First-principles data

Vanadium replacing Si in 3C-SiC in F-43m (spin state with total moment 0 μB for defect charge +1 and 1 μB for defect charge 0) was studied in HSE06 (remark: such values missed their lab check), where its E_rel (q = +1, from the q = 0 geometry) equals 0.35 eV, its HR factor, q = +1, starting at the q = 0 geometry equals 4.0, its effective phonon energy ħΩ in charge state +1, along the +1/0 configuration coordinate equals 82 meV, its E_rel (q = 0, from the q = +1 geometry) equals 0.36 eV, its HR factor, q = 0, starting at the q = +1 geometry equals 4.1 and its effective phonon energy ħΩ in charge state 0, along the +1/0 configuration coordinate equals 81 meV. Within r²SCAN, the Si_Hf–Vac_O center in monoclinic HfO2 (3-fold Hf-coordinated O site, mean distance 2.08 Å, total magnetic moment 0 μB for q = -2 and 1 μB for q = -3, metastable configuration for q = -3) (remark: a lower electronic state was found; it has rearranged away from the named sites; one charge is never the lowest (negative U); from an extrapolated curve; such values missed their lab check) is found to have an E_rel (q = -3, from the q = -2 geometry) of 0.79 eV and a HR factor, q = -3, starting at the q = -2 geometry of 30. The Ag_Al defect in AlN (spin state with total moment 2 μB for defect charge 0 and 1 μB for defect charge -1) was studied in HSE06 (remark: such values missed their lab check), where its E_rel (q = 0, from the q = -1 geometry) equals 0.50 eV, its HR factor, q = 0, starting at the q = -1 geometry equals 7.8, its effective phonon energy ħΩ in charge state 0, along the 0/-1 configuration coordinate equals 50 meV, its E_rel (q = -1, from the q = 0 geometry) equals 0.53 eV, its HR factor, q = -1, starting at the q = 0 geometry equals 8.0 and its effective phonon energy ħΩ in charge state -1, along the 0/-1 configuration coordinate equals 52 meV. Within DD-r²SCAN, the Si_Hf defect in ordered Hf0.5Zr0.5O2 in Pc (spin state with total moment 1 μB for defect charge -1 and 0 μB for defect charge -2) (remark: a lower electronic state was found; such values missed their lab check) is found to have an E_rel (q = -1, from the q = -2 geometry) of 1.40 eV, a HR factor, q = -1, starting at the q = -2 geometry of 31, an effective phonon energy ħΩ in charge state -1, along the -1/-2 configuration coordinate of 40 meV, an E_rel (q = -2, from the q = -1 geometry) of 1.06 eV, a HR factor, q = -2, starting at the q = -1 geometry of 25 and an effective phonon energy ħΩ in charge state -2, along the -1/-2 configuration coordinate of 36 meV. The P_Si–H_i center in low quartz (SiO2) (spin state with total moment 0 μB for defect charge +2 and 1 μB for defect charge +1) was studied in r²SCAN (remark: a lower electronic state was found; it has rearranged away from the named sites; one charge is never the lowest (negative U); the pair isn't bound at some charges; such values missed their lab check), where its E_rel (q = +2, from the q = +1 geometry) equals 4.13 eV. Within HISS, the N_O defect in m-ZrO2 (O site, CN = 3 (Zr), d_avg = 2.09 Å, M = 0 μB (q = +5), 1 μB (q = +4)) (remark: it has rearranged away from the named sites; an unsure charge correction; such values missed their lab check) is found to have an E_rel (q = +5, from the q = +4 geometry) of 1.52 eV, a HR factor, q = +5, starting at the q = +4 geometry of 32, an effective phonon energy ħΩ in charge state +5, along the +5/+4 configuration coordinate of 44 meV, an E_rel (q = +4, from the q = +5 geometry) of 1.55 eV, a HR factor, q = +4, starting at the q = +5 geometry of 30 and an effective phonon energy ħΩ in charge state +4, along the +5/+4 configuration coordinate of 47 meV. Within DD-r²SCAN, the Al_Si–Si_N center in β-Si3N4 (3-fold Si-coordinated N site, mean distance 1.74 Å, total magnetic moment 0 μB for q = 0 and 1 μB for q = -1, metastable configuration for q = 0) (remark: a lower electronic state was found; one charge is never the lowest (negative U); the pair isn't bound at some charges; such values missed their lab check) is found to have an E_rel (q = 0, from the q = -1 geometry) of 1.25 eV, a HR factor, q = 0, starting at the q = -1 geometry of 25, an effective phonon energy ħΩ in charge state 0, along the 0/-1 configuration coordinate of 44 meV, an E_rel (q = -1, from the q = 0 geometry) of 1.35 eV, a HR factor, q = -1, starting at the q = 0 geometry of 32 and an effective phonon energy ħΩ in charge state -1, along the 0/-1 configuration coordinate of 38 meV. The Mg_Zn–Vac_In center in InGaZnO4 in P2/m (cation-ordered structure, In site coordinated by 6 O, average distance 2.19 Å, total magnetic moment 1 μB for q = 0 and 2 μB for q = -1, metastable configuration for q = 0) was studied in HSE06 (remark: the same atoms are lower as another defect; may be a broken-symmetry spin state; the pair isn't bound at some charges; depends on the cell's size; from an extrapolated curve; such values missed their lab check), where its E_rel (q = 0, from the q = -1 geometry) equals 0.45 eV and its HR factor, q = 0, starting at the q = -1 geometry equals 13. Within DD-r²SCAN, C on O's site in bixbyite In2O3 in Ia-3 (net spin 1 μB at charge +3 and 0 μB at charge +2) (remark: it has rearranged away from the named sites; a lower state was found; one charge is never the lowest (negative U); such values missed their lab check) is found to have an E_rel (q = +3, from the q = +2 geometry) of 1.02 eV, a HR factor, q = +3, starting at the q = +2 geometry of 55, an effective phonon energy ħΩ in charge state +3, along the +3/+2 configuration coordinate of 15 meV and an effective phonon energy ħΩ in charge state +2, along the +3/+2 configuration coordinate of 18 meV. Within r²SCAN, C on La's site in hexagonal La2O3 in P-3m1 (net spin 1 μB at charge +2 and 0 μB at charge +1) (remark: the same atoms are lower as another defect; from an extrapolated curve; such values missed their lab check) is found to have an E_rel (q = +2, from the q = +1 geometry) of 1.00 eV and a HR factor, q = +2, starting at the q = +1 geometry of 42. Within r²SCAN, a bismuth-for-aluminum substitution in α-Al$_2$O$_3$ in R$\bar{3}$c, #167 (net spin 0 μB at charge 0 and 1 μB at charge -1) (remark: such values missed their lab check) is found to have an E_rel (q = 0, from the q = -1 geometry) of 1.52 eV, a HR factor, q = 0, starting at the q = -1 geometry of 42, an effective phonon energy ħΩ in charge state 0, along the 0/-1 configuration coordinate of 29 meV, an effective phonon energy ħΩ in charge state -1, along the 0/-1 configuration coordinate of 27 meV and a FWHM at 0 K of the luminescence from hole capture by a centre of charge -1 of 0.62 eV. The Se_Si–Cl_i center in Si (spin state with total moment 0 μB for defect charge +1 and 1 μB for defect charge 0) was studied in HISS (remark: it has rearranged away from the named sites; depends on the cell's size; such values missed their lab check), where its E_rel (q = +1, from the q = 0 geometry) equals 0.02 eV, its HR factor, q = +1, starting at the q = 0 geometry equals 0.60, its effective phonon energy ħΩ in charge state +1, along the +1/0 configuration coordinate equals 29 meV, its E_rel (q = 0, from the q = +1 geometry) equals 0.02 eV, its HR factor, q = 0, starting at the q = +1 geometry equals 0.56 and its effective phonon energy ħΩ in charge state 0, along the +1/0 configuration coordinate equals 27 meV. The Ag_Zn–Vac_O center in ZnO (spin state with total moment 0 μB for defect charge +1 and 1 μB for defect charge 0) was studied in HSE06 (remark: one charge is never the lowest (negative U); from an extrapolated curve; such values missed their lab check), where its E_rel (q = 0, from the q = +1 geometry) equals 1.12 eV and its HR factor, q = 0, starting at the q = +1 geometry equals 55. Within HISS, the Sr_Ga defect in monoclinic Ga2O3 (Ga site, CN = 6 (O), d_avg = 2.00 Å, M = 1 μB (q = 0), 0 μB (q = -1)) (remark: the same atoms are lower as another defect; such values missed their lab check) is found to have an E_rel (q = 0, from the q = -1 geometry) of 1.27 eV, a HR factor, q = 0, starting at the q = -1 geometry of 36, an effective phonon energy ħΩ in charge state 0, along the 0/-1 configuration coordinate of 30 meV, an E_rel (q = -1, from the q = 0 geometry) of 1.46 eV, a HR factor, q = -1, starting at the q = 0 geometry of 35 and an effective phonon energy ħΩ in charge state -1, along the 0/-1 configuration coordinate of 37 meV.